DFT results

rutile GeO$_{2}$ (P4$_{2}$/mnm, tetragonal), (100)-oriented surface, O termination above Ge, from the bulk band edges / r²SCAN / electron affinity 6.1 eV
LiBiF$_{6}$ (R$\bar{3}$, rhombohedral), (01$\bar{1}$2)-oriented surface, half a layer of F termination above 2 F and LiBi, from the bulk band edges / HSE06 / electron affinity 7.1 eV
murdochite-type Ni$_{6}$MnO$_{8}$, (100)-oriented surface, Ni$_{2}$MnO$_{4}$ termination above O, from the bulk band edges / HSE06 / electron affinity 3.1 eV
Sr$_{4}$Hf$_{3}$SnO$_{12}$ (P$\bar{1}$, triclinic), (001)-oriented surface, 2 O termination above 2 Hf, from the bulk band edges / HSE06 / electron affinity 0.8 eV
ReOF$_{4}$ (C2/c, monoclinic), (20$\bar{1}$)-oriented surface, F termination above OF, from the bulk band edges / HSE06 / electron affinity 5.3 eV
hexagonal CdS, (11$\bar{2}$0)-oriented surface, CdS termination above CdS, from the bulk band edges / HSE06 / electron affinity 4.4 eV; vs observed: CdS (P63mc): electron affinity = 4.5 eV
CaTiO$_{3}$ (Cmcm, orthorhombic), (110)-oriented surface, 2 O termination above O and Ca, from the bulk band edges / HSE06 / electron affinity 3.5 eV
Ag$_{3}$MgF$_{6}$ (P2$_{1}$/c, monoclinic), (001)-oriented surface, F termination above Ag, from the bulk band edges / r²SCAN / electron affinity 6.9 eV
chalcopyrite ZnGeAs$_{2}$, (001)-oriented surface, half a layer of As termination above ZnGe, from the bulk band edges / HSE06 / electron affinity 4.2 eV; vs observed: ZnGeAs2 (chalcopyrite, I-42d): electron affinity = 4.2 eV
Ba2YNbO6 (Fm-3m), (110) surface, ending in 2 O over Ba2YNbO2, from the bulk band edges / HSE06 / electron affinity 2.1 eV
FeAl2O4 (I41/amd), (110) surface, ending in half a plane of Fe over 2 O, from the bulk band edges / r²SCAN+U / electron affinity 1.4 eV
pyrochlore Y$_{2}$Mn$_{2}$O$_{7}$, (211)-oriented surface, half a layer of YMn termination above 2 O, from the bulk band edges / r²SCAN+U / electron affinity 4.5 eV
Mg$_{2}$Mn(PO$_{4}$)$_{2}$ (P2$_{1}$/c, monoclinic), (011)-oriented surface, O termination above Mg, O, P and O, from the bulk band edges / HSE06 / electron affinity 2.2 eV
Cu$_{2}$ZnSiTe$_{2}$S$_{2}$ (C2, monoclinic), (001)-oriented surface, half a layer of Zn termination above Te, from the bulk band edges / r²SCAN / electron affinity 4.0 eV
Ba$_{3}$BiRuIrO$_{9}$ (Cc, monoclinic), (010)-oriented surface, half a layer of Ba$_{2}$Bi$_{2}$O$_{2}$ termination above 4 O, from the bulk band edges / r²SCAN / electron affinity 2.7 eV
Ga$_{7}$BN$_{8}$ (Cm, monoclinic), (021)-oriented surface, Ga$_{3}$BN$_{4}$ termination above Ga$_{4}$N$_{3}$, from the bulk band edges / HSE06 / electron affinity 3.2 eV